DFT results

compound, space group, system, theory, result, experiment
SiSb4, P21/m, no spin, r2SCAN+rVV10, cell volume per atom 29.6 A^3/atom, -
FeNi3Al2, "P-3m1, trigonal", -, r²SCAN, net magnetization 0.00 μ_B/atom, -
Be4Ni3Al5O16 (11-2) surface, "P1, triclinic", -, r²SCAN, γ_surf 1.79 J m⁻², -
copper(II) selenide, "P-3m1, trigonal", -, r²SCAN, ρ 6.01 g/cm3; cohesive energy per atom 3.41 eV atom⁻¹; total DOS at the Fermi energy 0.525 per eV per atom, "CuSe (P63/mmc): cohesive energy = 603 kJ/mol (heats of formation); CuSe (klockmannite (α), P63/mmc): density = 5.99 g/cm³"